DFT results

PET-OMat-S+D3(BJ) (machine-learned potential) predicts that Y<sub>2</sub>InN<sub>3</sub> in No. 71 has a modulus of rigidity (Hill average) of 94.26 GPa, a modulus of elasticity (Hill average) of 236.3 GPa, a Poisson's ratio ν<sub>H</sub> in the Hill approximation of 0.253, a polycrystalline P-wave velocity of 6.541 km/s, an isotropic aggregate V<sub>S</sub> of 3.759 km/s and a Debye temperature (elastic) of 517.2 K.